Computed values

[r²SCAN on HSE06 geometries] monoclinic ZrO2 [P21/c], Sr on Zr's site, charge -1, spin 1/2, about C1 symmetry, nucleus: Zr with 7 O at 2.05 to 2.26 Å, 6.83 Å from the atom with the most spin (remark: this charge is never the stable one): ⁹¹Zr nuclear quadrupole coupling constant (NQCC) = -22.0 MHz, Voronoi spin population of the atom = 0.000 electrons